Simulation summary

Compound, Space group, System, Theory, Remark, Result
N1 Np1, "Fm-3m, No. 225", "neutral V_Np, cell size N_atoms = 32", HSEsol, doubtful, M_tot per cell 50.44 μB
TlFeBr3, Pnma, "(001) surface, 7.5 Å film", r²SCAN+rVV10, -, valence band maximum below the vacuum level 4.93 eV